First-principles data

According to PBE0-D3(BJ), the gas-phase reaction MoOCl4 + HF → MoOFCl3 + HCl (remark: not checked against measurements; the barrier from the reactants' complex may be much higher) has a ΔH‡ (298 K), one step, relative to separated reactants of 26.5 kJ mol⁻¹ and a S(TS) − ΣS(separated reactants) at 298 K and 1 bar, one step of -141 J/(mol K).
According to PBE0-D3(BJ)//ωB97X-D3(BJ), the gas-phase reaction between SiCl4 and SiH3 yielding SiCl3 and SiH3Cl by abstraction (remark: the same calculation in ωB97M-V missed its lab check on activation energies) has a H(TS) − H(separated reactants) at 298 K on the doublet (S = 1/2) surface of 52.5 kJ mol⁻¹.
At the r²SCAN-D4//PBE0-D3(BJ) level, the gas-phase reaction SbBr3 + HF → SbFBr2 + HBr (remark: not checked against measurements; the barrier from the reactants' complex may be much higher) shows a ΔH‡ (298 K), one step, relative to separated reactants of 41.1 kJ mol⁻¹.
According to r²SCAN-D4//PBE0-D3(BJ), the gas-phase reaction SiBr2(CH3)2 → SiBr(CH2)(CH3) + HBr (remark: the same calculation in ωB97M-V missed its lab check on main-group barriers; the saddle lies below the separated products) has an activation enthalpy of an individual reaction step at 298 K of 290.6 kJ mol⁻¹.
According to ωB97M-V//ωB97X-D3(BJ), the gas-phase reaction CoCp(CO) + SiH3OH → CoH(OSiH3)Cp(CO) (second reactant: a molecular model of a lone silanol, in its smallest model; surface modeled: silica) (remark: not checked against measurements) has a TS enthalpy relative to isolated reactants (triplet surface, T = 298 K) of 121.1 kJ mol⁻¹.
According to PBE0-D3(BJ), the gas-phase reaction SiH3(NsBu2) + HF → SiH2F(NsBu2) + H2 (remark: not checked against measurements; the barrier from the reactants' complex may be much higher) has a ΔH‡ (298 K), one step, relative to separated reactants of 100.1 kJ mol⁻¹ and a S(TS) − ΣS(separated reactants) at 298 K and 1 bar, one step of -152 J/(mol K).
At the r²SCAN-D4//ωB97X-D3(BJ) level, the vapor-phase oxidative addition (OA) step Ru(CO)3 + NH3 → RuH(NH2)(CO)3 (remark: the same calculation in ωB97M-V missed its lab check on activation energies) shows a singlet TS enthalpy relative to isolated reactants (T = 298 K) of -45.4 kJ mol⁻¹.
According to ωB97M-V//PBE0-D3(BJ), the gas-phase reaction SiH3CH2CHCH2 → CH3CHCH2 + SiH2 (remark: this method missed its lab check on main-group barriers) has an activation enthalpy of an individual reaction step at 298 K of 286.7 kJ mol⁻¹.
According to r²SCAN-D4//PBE0-D3(BJ), the gas-phase reaction TaCl4(NHiPr) → TaCl4(NH2) + propene (remark: not checked against measurements) has a single-step barrier height in enthalpy at 298 K of 226.6 kJ mol⁻¹.
According to r²SCAN+rVV10//PBE0-D3(BJ), the gas-phase reaction Al(N(CH3)2)2(dmap) → Al(CH3N(CH3)CH2CH(CH2)O)(N(CH3)2) + HN(CH3)2 (dmap: 1-dimethylamino-2-propoxide) (remark: the same calculation in ωB97M-V missed its lab check on main-group barriers; the saddle lies below the separated products) has an activation enthalpy of an individual reaction step at 298 K of 206.5 kJ mol⁻¹.
At the r²SCAN-D4//ωB97X-D3(BJ) level, the gas-phase protolysis NbCl5 + HN(CH3)2 → Nb(N(CH3)2)Cl4 + HCl (remark: the same calculation in ωB97M-V missed its lab check on activation energies) shows a singlet TS enthalpy relative to isolated reactants (T = 298 K) of 25.6 kJ mol⁻¹.
According to ωB97M(2)//ωB97M-V, the gas-phase reaction AsH2I → AsH + HI (remark: not checked against measurements; the products need a change of spin) has a single-step barrier height in enthalpy at 298 K of 229.0 kJ mol⁻¹.
At the ωB97M-V//ωB97X-D3(BJ) level, the gas-phase protolysis Ru(EtCp)2 + HCl → Ru(EtCp)Cl + EtCpH (EtCpH: 1-ethylcyclopentadiene) (remark: this method missed its lab check on activation energies; the saddle lies below the separated products) shows a singlet TS enthalpy relative to isolated reactants (T = 298 K) of 134.1 kJ mol⁻¹.
According to PW6B95-D3(BJ)//ωB97X-D3(BJ), the gas-phase reaction Hf(CH3O)(MeCp)2(CH3) + SiH3NHSiH3 → Hf(N(SiH3)2)(CH3O)(MeCp)(CH3) + MeCpH (second reactant: a molecular model of an imide bridge; surface modeled: silicon nitride; MeCpH: 1-methylcyclopentadiene) (remark: not checked against measurements) has a singlet TS enthalpy relative to isolated reactants (T = 298 K) of 112.2 kJ mol⁻¹.
According to PBE0-D3(BJ)//ωB97X-D3(BJ), the gas-phase ligand exchange SiF4 + Si2H6 → SiHF3 + SiH3SiH2F (remark: not checked against measurements) has a singlet TS enthalpy relative to isolated reactants (T = 298 K) of 162.7 kJ mol⁻¹.
At the ωB97M-V//PBE0-D3(BJ) level, the gas-phase reaction Nb(NMe2)5 + HF → NbF(NMe2)4 + HNMe2 (remark: not checked against measurements; the reactants first form a complex; the barrier from the reactants' complex may be much higher) shows a ΔH‡ (298 K), one step, relative to separated reactants of -43.8 kJ mol⁻¹, a one-step free-energy barrier at T = 298 K and p = 1 bar, measured from the isolated reactants of -3 kJ mol⁻¹, a one-step free-energy barrier at T = 500 K and p = 1 bar, measured from the isolated reactants of 26 kJ mol⁻¹ and a one-step free-energy barrier at T = 700 K and p = 1 bar, measured from the isolated reactants of 56 kJ mol⁻¹.